amorphous SiO2 with 4.1 OH per square nanometre, following O-H* + WF6 → O-WF5* + HF, H2 adsorbed, 1.45 nm² surface unit cell; transition-state theory on optB88-vdW//r²SCAN+rVV10 (remark: not checked against measurements; one patch of a glass that a learned potential made; the reference surface relaxed to a lower form; the slab has a lower form); log10 k_des (k_des in s⁻¹) for desorption of the intact molecule at 150 °C 12.7; log10 k_des (k_des in s⁻¹) for desorption of the intact molecule at 250 °C 12.7; log10 k_des (k_des in s⁻¹) for desorption of the intact molecule at 350 °C 12.7; log10 k_des (k_des in s⁻¹) for desorption of the intact molecule at 450 °C 12.6
2H-WS2 (P63/mmc) with V on 4.17% of the W sites (7.7×10²⁰ cm⁻³), bulk layered crystal, periodic array of neutral dopants, at the undoped r2SCAN+rVV10 lattice, no spin-orbit coupling; LAK on r²SCAN+rVV10 geometries (remark: the same calculation in HSE06 missed its lab check); m_opt (pristine host, rigid-band model, equal hole density) 0.776 mₑ; unscreened plasma energy Ep for an equal density of holes in the frozen band structure of the undoped crystal 1.17 eV
Ta(CH3)2Cl adsorbate on Al3Ta(110), Al-terminated; rev-vdW-DF2; net charge of the adsorbed species by Bader analysis -1.47 e; work function shift on adsorption at 1 adsorbate per 1.4 nm² -0.12 eV; highest harmonic vibrational frequency of the adsorbate 2985 cm-1
low-density a-InGaZnO4 (ρ = 5.53 g/cm³), Zn atom (bonded to 4 O at 1.88 to 2.03 Å), non-defective cell, melt-quench realization 2; DFT-r2SCAN (remark: such values missed their lab check; a learned potential made the glass); nuclear quadrupole coupling constant C_Q of ⁶⁷Zn -25.4 MHz; EFG tensor asymmetry 0.33
first transition state in the aqueous oxidation of the Si-H bond of SiH(GeH3)2-H (a cluster model of SiGe) by HO2⁻, 3 further explicit waters, etchant at 1 mol/L, multistep oxidation; at this point: Si-O forms; ωB97M-V/SMD//B3LYP-D4; Wiberg bond order between the central Si and the leaving H 0.94; IAO partial charge of the central Si 0.37 e; net atomic charge of the leaving H from IAO population analysis -0.14 e; Wiberg bond index (WBI) for the incipient Si–O bond 0.17
one F atom replacing one O atom in amorphous In-Ga-Zn oxide (In:Ga:Zn atomic ratio 1:3:6), at the oxygen site with four zinc nearest neighbours at 1.93, 1.98, 2.00 and 2.11 Å prior to defect formation; HISS (remark: a learned potential made the glass; not checked against measurements; one site in one model); reaction energy for filling the oxygen vacancy with ½F2 (charge state 0 → +1, Fermi level at the CBM, negative if favorable) -4.33 eV; reaction energy for filling the oxygen vacancy with ½F2 (charge state +2 → +1, Fermi level at the CBM, negative if favorable) -6.12 eV
gas-phase dissociation W(vinyl)Cl5⁻ → WCl5 + C2H3⁻; ωB97M-V//ωB97X-D3(BJ) (remark: not checked against measurements; far from the other functionals); fragmentation energy at 0 K 4.62 eV
β-trisilicon tetranitride [P63/m], diffusion of interstitial phosphorus, path: the lowest for long-range travel along one line, charge +1; DFT-r2SCAN (remark: a rival form or path lies close; a doubtful electronic state; it may have changed its form; not checked against measurements); Em at -2% biaxial (001) in-plane strain 0.278 eV; migration energy at -1% strain under uniaxial stress along [100], most favorable orientation 0.275 eV
hydrogen interstitial near the interface between monoclinic HfO2(001) and amorphous SiO2, d = 1.6 Å from interface 1 into a-SiO2, bonding: 1 O (q = +1), 1 Si (q = -1); HISS (remark: one site in one model; includes a wider rearrangement of the stack; the same calculation in HSE06 missed its lab check); CTL (+1/-1) relative to the m-HfO2 VBM 4.99 eV
hexagonal lanthanum sesquioxide [P-3m1], V(La)–F(O) pair, most stable configuration of each charge state; DFT-HSE06 (remark: not checked against measurements); sensitivity of the defect formation energy to biaxial tensile strain in the (001) plane, charge state -4, electron chemical potential at the VBM -234 meV/%; strain derivative of the defect formation energy for uniaxial stress along [100] (tensile strain positive), charge state -4, EF at the VBM, minimum over defect orientations -46 meV/%; max. dE_f/dε over orientations (uniaxial stress ∥ [100], tensile ε > 0, q = -4, EF = E_VBM) -34 meV/%
breithauptite (nickel monoantimonide) [P63/mmc]; LAK (remark: not checked against measurements); ρ₀λ product along a (constant mean free path approximation) 10.4 ×10⁻¹⁶ Ω m²; resistivity–mean free path product for transport along c, constant-λ approximation 10.8 ×10⁻¹⁶ Ω m²; directionally averaged resistivity–mean free path product, constant-λ approximation 10.5 ×10⁻¹⁶ Ω m²
CHCHC* → CHC* + CH* step on the Si-terminated PtSi(011) surface, indexed with b < a < c; rev-vdW-DF2; C–C separation in the transition state of the bond undergoing scission 2.19 Å; magnitude of the TS imaginary frequency with the slab atoms held fixed 516 cm-1; net Bader charge of the adsorbate at the transition state -1.63 e; ZPVE correction to the forward barrier height -0.12 eV
scission of surface-bound MoH(CO) into surface-bound MoH and CO on Mo(110); r²SCAN+rVV10//rev-vdW-DF2 (remark: this method puts whole depositions too far uphill); reaction energy with each species adsorbed separately 0.55 eV
splitting of an adsorbed CF species into atomic C and atomic F, both adsorbed on Rh(211); r²SCAN+rVV10//rev-vdW-DF2 (remark: the same calculation in rev-vdW-DF2 missed its lab check; the slab's lower magnetic state isn't used); intrinsic activation energy of the surface step, from the adsorbed reactant 0.70 eV
YVB4 [Pbam], DFT-r2SCAN optimised structure, c0 < a0 < b0; LAK + Boltzmann transport with a constant mean free path (remark: not checked against measurements); transverse Lorentz-force magnetoresistance Δρ/ρ (mean over three axes, B × MFP = 100 T nm) 3.4 %; transverse Lorentz-force magnetoresistance Δρ/ρ (mean over three axes, B × MFP = 1000 T nm) 110 %; orbital Δρ/ρ (B ∥ I, three-axis average, Bℓ = 100 T nm) 1.7 %; orbital Δρ/ρ (B ∥ I, three-axis average, Bℓ = 1000 T nm) 26 %
Ni2Si [Pnma], interstitial F, most stable site, F next to 1 Si and 3 Ni, F taken from HF with release of H2; r²SCAN+rVV10 on rescaled r²SCAN geometries (remark: not checked against measurements); solution energy without ZPE correction 3.86 eV; heat of solution with the ZPE correction calculated in r2SCAN 3.80 eV
α-aluminum(III) oxide [R-3c], C(Al), charge 0, spin 1/2, about C3 symmetry, nucleus: Al with 6 O at 1.83 to 1.97 Å, 2.95 Å from the atom with the most spin, mean of 3 alike; r²SCAN on HSE06 geometries; ²⁷Al CQ 5.39 MHz; ∫(ρ↑ − ρ↓) dV over the atom's Voronoi cell 0.003 electrons
gaseous TiCpMe, name: (cyclopentadienyl)(methyl)titanium; B2GP-PLYP-D3(BJ)//ωB97X-D3(BJ) (remark: not checked against measurements; an electronic state is unsure); EA (vertical) -0.29 eV
C15 Al2Sc [Fd-3m], crystal structure from r2SCAN; HSE06 + Boltzmann transport with a constant mean free path (remark: the same calculation in r2SCAN missed its lab check); Hall carrier density at 295 K from the absolute value of the average Hall coefficient 2.08 ×10²² cm⁻³; μH/λ at 295 K (mean free path λ in nm) 2.15 cm2/V·s
CO2 adsorbed on Al/Ni-terminated NiAl(110) precovered with 8.5 CO per nm², 0.94 nm² cell; r²SCAN+rVV10//rev-vdW-DF2 (remark: the same calculation in rev-vdW-DF2 missed its lab check on clean surfaces); Ead (negative = bound) -0.24 eV
TiN(001)/a-HfO2/TiN(001) (+5.2 O/nm²), Ti on Hf's site (2.6 Å into the amorphous HfO2 from the electrode's outer plane; nearest its centre are Ti at 0.0 Å, O at 1.8 Å and O at 2.0 Å) in a stack; PBEsol on r²SCAN geometries (remark: atoms' shifts narrowly missed their lab check; one small model of the interface; the stack has a lower, rebuilt form); initial-state Ti 2p binding energy shift due to the defect, for a single atom 3.4 Å from the defect centre 0.01 eV; initial-state Hf 4f binding energy shift due to the defect, for a single atom 3.4 Å from the defect centre 0.07 eV; initial-state Ti 2p binding energy shift due to the defect, for a single atom 3.5 Å from the defect centre -0.04 eV
an isolated pair of neutral Tc and Ir atoms, lowest electronic state found, head-on collision, by centre-of-mass energy; scalar-relativistic ωB97M-V (remark: not checked against measurements); minimum interatomic separation R_min in a collision at 300 eV 0.954 Å; minimum interatomic separation R_min in a collision at 1000 eV 0.726 Å; minimum interatomic separation R_min in a collision at 3000 eV 0.533 Å
amorphous In-Ga-O with In:Ga = 1:2, O atom (bonded to 3 In and 1 Ga; 3.96 Å from the defect) at an O vacancy holding one H (charge -1; as H on metal; the missing O was bonded to 1 In and 3 Ga; nearest metals In at 2.0 Å, Ga at 2.1 Å, Ga at 2.2 Å, Ga at 2.4 Å and Ga at 3.2 Å); HSE06 on r²SCAN geometries (remark: such values missed their lab check; a learned potential made the glass; metals trap two of the electrons, and in HSE06 such forms are almost never as stable as charge +1); C_Q (e²qQ/h) of ¹⁷O 1.56 MHz
polar Pca2₁ phase of Hf0.5Zr0.5O2 with 3.12 cat.% Ga and 3.12 cat.% Ta, 0 GPa, Hf15Zr15GaTaO64 quasirandom supercell, single configuration, single domain, 1-axis on the long axis, 3-axis on the polarization vector as defined from cubic fluorite; DFT-r2SCAN (remark: not checked against measurements); e33 piezoelectric coefficient -1.50 C/m²; e31 piezoelectric coefficient -2.34 C/m²; e32 piezoelectric coefficient -1.79 C/m²; e15 piezoelectric coefficient -0.38 C/m²; e24 piezoelectric coefficient 0.71 C/m²